First-principles data

amorphous form of InGaZnO4, O atom (bonded to 3 In and 1 Zn; 2.62 Å from the defect) at interstitial H (charge -1; as H on metal; nearest metals Ga at 1.6 Å, In at 2.1 Å, In at 2.7 Å, Zn at 3.3 Å and In at 3.4 Å) by r2SCAN meta-GGA (remark: not checked against measurements; a learned potential made the glass; usually not the lowest form at this charge; without the cell's charged background, about 0.2 eV higher per unit of positive charge; with the core hole its sign may differ) => ΔEB(O 1s, initial state) with respect to the pristine-film O average -0.24 eV, O 1s binding energy shift in the initial-state approximation, relative to the same atom without the defect -0.12 eV
pseudomorphic Nb on Pt(100) by rev-vdW-DF2 (remark: the same calculation in r2SCAN+rVV10 missed its lab check on wetting) => energy change per atom on transferring metal from its unstrained bulk to monolayer 1 (negative when it wets) -0.37 eV, layer 2 addition energy per atom, relative to the equilibrium bulk metal -0.30 eV, layer 3 addition energy per atom, relative to the equilibrium bulk metal 0.30 eV, difference in surface energy between the 1 ML-covered and clean substrate, film atoms referenced to the bulk metal -0.75 J m-2, energy change per atom on swapping the first monolayer with the substrate's outermost layer -1.66 eV
Ge-H cleavage reaction between F⁻(aq) and the GeH2(SiH3)-H cluster model of SiGe, 3 additional explicit water molecules, 1 M etchant, direct pathway without adduct formation by LC-ωPBE-D3(BJ)/SMD//B3LYP-D4 (remark: this method missed its lab check; the change with temperature is unreliable; ωB97M-V's barriers for Ge and SiGe are far above those from measured etch rates) => base-10 logarithm of the per-bond Eyring rate in s⁻¹ at 80 °C and an etchant concentration of 1 mol L⁻¹ -16.2
gas-phase EI fragmentation OsF4 + e⁻ → [OsF3]⁺ + F + 2e⁻ by PBE0-D3(BJ)//ωB97X-D3(BJ) (remark: not checked against measurements; a ground state's spin is unsure) => reaction threshold energy from thermochemistry at 0 K 13.96 eV
fluorinated monoclinic HfO2(-111), with 18.3 F per nm², reaction Hf(OCH3)* + 3 F* → Hf vacancy + HfF3(OCH3)(g) at a top Hf atom (originally bonded to already come out onto the surface, 6.3 Å from its site, and has 6 F), in a rebuilt form of the surface, 1.31 nm² cell by ωB97M-V//r²SCAN+rVV10 (remark: not checked against measurements; includes a rearrangement of the surface; the surface has many rebuilt forms, and lower ones may exist; the surface is metastable, as it has a lower form) => ΔE_des of the etch product 3.23 eV
gas-phase dissociative electron attachment e⁻ + Sn(NHMe)(NEtMe) → Sn(NEtMe)⁻ + NHMe by r²SCAN-D4//ωB97X-D3(BJ) (remark: not checked against measurements) => reaction threshold energy from thermochemistry at 0 K 1.93 eV
the reaction SiCl3OH* → SiCl2OH* + Cl* on Si-terminated tetragonal WSi2(112) by harmonic transition-state theory on rev-vdW-DF2 (remark: this method missed its lab check on barriers) => log10 k_fwd (s⁻¹) at 200 °C 5.7, log10 k_fwd (s⁻¹) at 300 °C 6.8, log10 k_fwd (s⁻¹) at 400 °C 7.6, log10 kb (s⁻¹ per site, unit coverages) at 300 °C -4.3, log10 of the reactive sticking probability at 300 °C -5.8
amorphous In-Zn oxide (In:Zn = 1:3), Zn atom (neighbours O at 1.91, 1.92 and 2.01 Å; nearest metal Zn at 3.01 Å; 2.0 Å from the defect) at an O vacancy (charge +1; the missing O was bonded to 1 In and 3 Zn; nearest metals Zn at 1.8 Å, Zn at 2.0 Å, Zn at 2.4 Å, In at 2.6 Å and Zn at 3.1 Å) by HSE06 on r²SCAN geometries (remark: not checked against measurements; a learned potential made the glass; it may ionize in a larger cell; the isotropic part lacks core polarization; this form is never the stable one in HSE06) => isotropic ⁶⁷Zn hyperfine coupling constant 145 MHz, smallest-magnitude principal component of the zinc-67 hyperfine interaction 136 MHz, ⁶⁷Zn hyperfine tensor eigenvalue of second-largest magnitude 139 MHz, largest-magnitude principal value of the ⁶⁷Zn hyperfine tensor 160 MHz
initially bare Si0.5Ge0.5(100), with buckled dimers (p(2×2)), after adsorbing 3.3 F per nm², removal of one surface atom as GeF4(g), 1.23 nm² cell by r²SCAN+rVV10 (remark: not checked against measurements; an upper bound; one random arrangement of the alloy) => minimum removal energy over the sites sampled, any ligands coming from the surface 7.97 eV
diamond cubic elemental silicon in Fd-3m, substitutional Au, N↑ − N↓ equivalent to 2 μB at q = +1 and 1 μB at q = 0 by HSE06 hybrid DFT (remark: the spin is unsure) => mass-weighted displacement ΔQ between charge states +1 and 0 2.03 amu^½ Å, largest shift in atomic position between the relaxed +1 and 0 charge states 0.11 angstrom
amorphous Ga-Zn oxide (Ga:Zn = 1:2), Ga atom (bonded to 4 O at 1.81 to 1.89 Å), defect-free, quenched sample 2 by HSE06 on r²SCAN geometries (remark: such values missed their lab check; a learned potential made the glass) => ⁷¹Ga quadrupole coupling constant (C_Q) -8.2 MHz
4H-SiC(0001), with one OH on each top Si atom, ordered monolayer of the silanetriol C12H28O3Si (O-H* + R-Si(OH)3 → O-Si(OH)2R* + H2O, R = dodecyl), 4.07 molecules/nm², 1 per cell by r²SCAN+rVV10 on rev-vdW-DF2 geometries (remark: this kind of calculation missed its lab check; on the hexagonally stacked one of this polytype's two terraces; such changes were mostly too negative; the silanes aren't cross-linked) => coating-induced work function change Δφ from the vacuum level shift under flat-band conditions 0.40 eV
α-cristobalite SiO2 (101) with silanol number αOH = 4.9 nm⁻² (single silanols), Si atom (in C3H8Si; bonded to 3 C, and to O of the surface) of the adsorbed product of the step O-SiMe3* + H → O-SiMe2(CH2)* + H2 (earlier: SiMe3(NMe2) binds at O-H and loses NMe2 as HNMe2), θ = 0.61 nm⁻² by r²SCAN ΔSCF on r²SCAN+rVV10 geometries (remark: not checked against measurements; the product may have lower forms) => chemical shift of the silicon 2p3/2 binding energy relative to Si with one N and 3 C neighbours in N,N-dimethyltrimethylsilylamine vapour 0.81 eV, initial-state part of the Si 2p3/2 shift (relative to Si bonded to N and 3 C in gaseous SiMe3(NMe2)) 1.21 eV, final-state (screening) part of the Si 2p3/2 shift (relative to Si bonded to N and 3 C in gaseous SiMe3(NMe2)) -0.40 eV
hydroxylated β-Ga2O3(010), with 5.8 terminal OH and 5.8 bridging OH per nm², reaction O-GaMe2* + H2O → O-GaMe(OH)* + CH4 (co-reactant's ligand exchange; following O-H* + GaMe3 → O-GaMe2* + CH4; the grafted Ga is bonded to one O and one OH of the surface), 1.37 nm² cell by transition-state theory on ωB97M-V//r²SCAN+rVV10 (remark: r2SCAN+rVV10 missed its lab check on barriers) => base-10 logarithm of the rate constant (s⁻¹) at 300 °C, with the adsorbed state as the initial state 4.9, base-10 logarithm of the rate constant (s⁻¹) at 400 °C, with the adsorbed state as the initial state 6.0
NiSi(010) surface step SiF2I(ad) → SiF2(ad) + I(ad) (Ni/Si-terminated, cell edges b < a < c) by rev-vdW-DF2 (remark: not checked against measurements) => ΔE_rxn (species adsorbed separately) -0.56 eV
Li2In in Cmcm, r2SCAN structure, axes c < a < b by HSE06 + Boltzmann transport with a constant mean free path (remark: the same calculation in r2SCAN missed its lab check) => apparent charge-carrier density from the modulus of the mean Hall constant at 295 K 2.39 ×10²² cm⁻³, Hall mobility μH at 295 K per nanometer of mean free path 1.63 cm²/Vs